Computed values

Q: What does PBEsol give for the neutral hydrogen self-interstitial (H_{i}) in sodium hydride in I4/mmm (+1% biaxial (001) strain, 32-atom supercell, H-rich conditions) (remark: doubtful: it includes the strain energy of another functional's geometry)?
A: The defect formation enthalpy ΔHf is 1.7 eV.

Q: What does r2SCAN give for a (110) slab of Ge2N2O (roughly 9 Å in thickness, outermost N sites occupied by As)?
A: The calculated bandgap energy is 0.5 eV.

Q: What does PBEsol give for the (11-20) surface of Al2O3 in R3m (7.5 Å film)?
A: The calculated direct band gap is 3.323 eV.
Experimentally, bulk Al2O3 (α (sapphire), R-3c) has a band gap of 8.8 eV.

Q: What does PBEsol give for Mg2GeSiO6 in Cc?
A: The calculated bandgap energy is 3.5 eV.

Q: What does PBEsol give for MgZnSe2 (11-20) in R3m (6.1 Å slab)?
A: The specific surface energy is 0.5 J m⁻².

Task: estimate the PBE result for Ta3NbAsP3 in Cm.
Answer: E_form -0.9 eV/atom

Task: estimate the r2SCAN result for Zr4Mo4S15Br in P3m1 (remark: doubtful).
Answer: mean density of states in a window of roughly ±0.4 eV centred on EF 0.249 states/eV per atom

Q: What does PET-MAD-S 1.6 (machine-learned potential) give for Mg2ZnO3 (10-10) in P-3m1 (7.8 Å slab)?
A: The specific surface energy is 2.9 J m⁻².

Task: estimate the PBE result for chlorine on the sulfur site (Cl_{S}) (site 1 of 4) in CdZn2S2Te in P3m1 (1 of 12 replaced) (remark: doubtful: it includes the strain energy of another functional's geometry).
Answer: energy of substitution 0.6 eV

Q: What does r2SCAN give for a (100) slab of RhCo (~8 Å slab cut parallel to {0001} of the hexagonal parent structure, with Ni occupying the outermost Co sites)?
A: The net magnetic moment μ is 1.2 μ_B/atom.

Q: What does PBE give for CsKBr2 in R-3m?
A: The cell volume per atom is 44 Å³ per atom.

Task: estimate the PBE+D3(BJ) result for an ultrathin sheet of ε-indium(II) selenide (thickness of 3 layers).
Answer: average nearest-neighbor distance 2.656 angstrom, thickness t measured between outermost atomic centres 21.98 angstrom and average interlayer spacing 8.306 angstrom

Q: What does PBE give for RhAl3 (111) in Pm-3m (11.1 Å slab)?
A: The mean density of states in a window of roughly ±0.2 eV centred on EF is 0.320 states/eV per atom.

Task: estimate the LDA result for Pb4Sn4S4Te3Se in I4/mmm.
Answer: E_form -0.4 eV/atom

Task: estimate the vdW-DF-cx result for HfVO4 (001) in P2_1 (5.0 Å slab) (remark: doubtful: it includes the strain energy of another functional's geometry).
Answer: specific surface energy 2.7 J m⁻²

Q: What does PBE+D3(BJ) give for the (110) surface of LiSi2N3 in Cmc21 (4.6 Å film)?
A: The conduction band minimum below the vacuum level is 1.9 eV.